Calculated properties

[PBEsol on HSE06 geometries] wurtzite GaN, Sc–Mn defect pair (Sc_Ga–Mn_Ga), charge -1, spin 5/2, about Cs symmetry, nucleus: Mn with 4 N at 2.06 to 2.08 Å, part of the defect and with the most spin (remark: transition-metal guests' couplings missed their lab check; the orbital term is left out, and may be large): isotropic part of the manganese-55 hyperfine interaction = -85.2 MHz, ⁵⁵Mn anisotropic hyperfine coupling b (A∥ = a + 2b) = -0.64 MHz
[HSE06 hybrid DFT] sinoite (N₂OSi₂), Mn substituting for Si, charge +1, spin 1, about C1 symmetry, nucleus: Mn with 1 O at 1.68 Å and 3 N at 1.75 to 1.76 Å, part of the defect and with the most spin (remark: transition-metal guests' couplings missed their lab check; the orbital term is left out, and may be large): isotropic part of the manganese-55 hyperfine interaction = -86.6 MHz, ⁵⁵Mn anisotropic hyperfine coupling b (A∥ = a + 2b) = -27.3 MHz